{"formula": "*Zn(C2H5)F → *Zn(C2H5) + *F over Rh(111)", "xc": "harmonic transition-state theory on rev-vdW-DF2", "remark": "this method missed its lab check on barriers", "log10 k_fwd (s⁻¹) at 200 °C": 10.4, "log10 k_fwd (s⁻¹) at 300 °C": 10.8, "log10 k_fwd (s⁻¹) at 400 °C": 11.2, "300 °C reverse rate constant per site at unit coverages, log10(k/s⁻¹)": 12.0, "reactive sticking coefficient at 300 °C (log10)": 0.0}
{"formula": "reaction Ru(cymene)* + O* → Ru* + cyclo[C(CH(CH3)2)CHCHC(CH3)(O)CHCH]* on Ru(10-11)", "case": "cymene: p-cymene", "xc": "harmonic transition-state theory on RPBE//rev-vdW-DF2", "remark": "the saddle is only one stage's, and another may be higher; DFT didn't follow the whole path", "log10 of the forward rate coefficient in s⁻¹ per surface site at 200 °C, for unit coverages of the reactants": -19.3, "log10 of the forward rate coefficient in s⁻¹ per surface site at 300 °C, for unit coverages of the reactants": -13.9, "log10 of the forward rate coefficient in s⁻¹ per surface site at 400 °C, for unit coverages of the reactants": -10.1, "300 °C reverse rate constant per site at unit coverages, log10(k/s⁻¹)": -0.3}
{"formula": "AlCl3F(a) → AlCl3(a) + F(a) on the Al-terminated (110) face of Al3Ta", "xc": "harmonic transition-state theory on optB88-vdW//rev-vdW-DF2", "remark": "the same calculation in rev-vdW-DF2 missed its lab check on barriers", "log10 k_fwd (s⁻¹) at 200 °C": 9.4, "log10 k_fwd (s⁻¹) at 300 °C": 10.0, "log10 k_fwd (s⁻¹) at 400 °C": 10.5, "300 °C reverse rate constant per site at unit coverages, log10(k/s⁻¹)": 10.6}
{"formula": "decomposition of SiCl3CH3* to CH3* + SiCl3* on the Si-terminated (10-11) facet of hexagonal-phase MoSi2", "xc": "harmonic transition-state theory on optB88-vdW//rev-vdW-DF2", "remark": "the same calculation in rev-vdW-DF2 missed its lab check on barriers", "log10 k_fwd (s⁻¹) at 200 °C": -9.4, "log10 k_fwd (s⁻¹) at 300 °C": -5.4, "log10 k_fwd (s⁻¹) at 400 °C": -2.7, "300 °C reverse rate constant per site at unit coverages, log10(k/s⁻¹)": -6.7, "reactive sticking coefficient at 300 °C (log10)": -16.8}
{"formula": "the reaction Mo(CH3C(CH2)(CH3)N)* → Mo* + CH3C(CH2)(CH3)N* on Si-terminated Mo3Si(110)", "xc": "harmonic transition-state theory on rev-vdW-DF2", "remark": "this method missed its lab check on barriers; the saddle has no imaginary mode on a rigid slab; an earlier saddle may be higher", "log10 k_fwd (s⁻¹) at 200 °C": 4.2, "log10 k_fwd (s⁻¹) at 300 °C": 5.8, "log10 k_fwd (s⁻¹) at 400 °C": 6.9, "300 °C reverse rate constant per site at unit coverages, log10(k/s⁻¹)": 6.8}
{"formula": "*SiH2F2 → *SiHF2 + *H on C54-TiSi2(111) (Si-terminated)", "xc": "harmonic transition-state theory on optB88-vdW//rev-vdW-DF2", "remark": "the same calculation in rev-vdW-DF2 missed its lab check on barriers; the path may rise further; only an estimate, as no saddle converged", "log10 k_fwd (s⁻¹) at 200 °C": 11.7, "log10 k_fwd (s⁻¹) at 300 °C": 11.8, "log10 k_fwd (s⁻¹) at 400 °C": 11.9, "300 °C reverse rate constant per site at unit coverages, log10(k/s⁻¹)": 9.0, "reactive sticking coefficient at 300 °C (log10)": -1.4}
{"formula": "*CH3CH2CH3 → *CH3CH2CH2 + *H over Ni(111)", "xc": "harmonic transition-state theory on RPBE//rev-vdW-DF2", "remark": "the reactant is unbound in this method, so this means little", "log10 k_fwd (s⁻¹) at 200 °C": 1.9, "log10 k_fwd (s⁻¹) at 300 °C": 3.7, "log10 k_fwd (s⁻¹) at 400 °C": 4.9}
{"formula": "the reaction Ti(N(CH3)2)2(NH2)Cl* → Ti(N(CH3)2)2(NH2)* + Cl* on N/Ti-terminated TiN(100)", "xc": "harmonic transition-state theory on RPBE//rev-vdW-DF2", "log10 k_fwd (s⁻¹) at 200 °C": 8.9, "log10 k_fwd (s⁻¹) at 300 °C": 10.1, "log10 k_fwd (s⁻¹) at 400 °C": 10.9}